Calculated properties

At the transition-state theory on r2SCAN+rVV10 level, the reaction [CH3O3S]* + MoO2Cl2 → Cl* + [CH3O3S]MoO2Cl at a full inhibitor layer of methanesulfonic acid (bound by MeSO3H + OH* → CH3SO3* + H2O; 3.6 per nm²) on a-Al$_{2}$O$_{3}$ with an OH site density of 7.2 sites/nm² (supercell area 1.11 nm², p$_{gas}$ = 10 Pa) (remark: not checked against measurements; from a constrained structure, not a true saddle; one patch of a glass that a learned potential made; the slab has a lower form; the true top may be higher; with estimated vibrations) shows a Arrhenius activation energy of the reaction from the adsorbed state (400 °C) of 1.09 eV, a log10 of the prefactor of the reaction from the adsorbed state in s⁻¹ (400 °C) of 13.2, a log10 of the rate constant of the reaction from the adsorbed state in s⁻¹ (400 °C) of 5.0 and a log10 of the reaction probability per collision (400 °C) of -6.5. At the ωB97M-V//ωB97X-D3(BJ) level, the Rh(CO)$_{2}$ + H⁻ channel of DEA to gaseous RhH(CO)$_{2}$ (remark: not checked against measurements) shows a thermochemical threshold energy at 0 K of 2.16 eV. At the PBEsol ΔSCF on HSE06 geometries level, an As atom (bonded to 1 Al at 2.44 Å, 1 As at 2.49 Å, 1 Ga at 2.59 Å and 1 In at 2.70 Å; 4.8 Å from the defect's centre; 1.1 Å into the In0.5Ga0.5As from the interface) at a regular As-As bond with added H (charge +1; 1.4 Å into the In0.5Ga0.5As from the interface) in a stack of Al$_{2}$O$_{3}$ film on the As-terminated In$_{0.5}$Ga$_{0.5}$As(001) substrate (remark: atoms' shifts narrowly missed their lab check; one small model of the interface; the alloy is an ordered stand-in) shows a core-level As 3d binding-energy shift (relative to the same atom without the defect) of 0.95 eV, an initial-state part of the As 3d shift (relative to the same atom without the defect) of 0.91 eV and a final-state (screening) part of the As 3d shift (relative to the same atom without the defect) of 0.04 eV. At the transition-state theory with Eckart tunneling on r2SCAN-D4//ωB97X-D3(BJ) (ωB97X-V for some structures) level, the gas-phase ligand-exchange reaction WOCl$_{4}$ + AlH$_{3}$ → WH(O)Cl$_{3}$ + AlH$_{2}$Cl (remark: not checked against measurements; in ωB97M-V at 300 °C it's limited by collisions, so only an upper bound; overstated, as the saddle lies below the reactants) shows a log10 of the rate constant in cm³ molecule⁻¹ s⁻¹ (100 °C, high-pressure limit) of -9.4, a log10 of the rate constant in cm³ molecule⁻¹ s⁻¹ (200 °C, high-pressure limit) of -9.3, a log10 of the rate constant in cm³ molecule⁻¹ s⁻¹ (300 °C, high-pressure limit) of -9.3 and a log10 of the rate constant in cm³ molecule⁻¹ s⁻¹ (400 °C, high-pressure limit) of -9.3.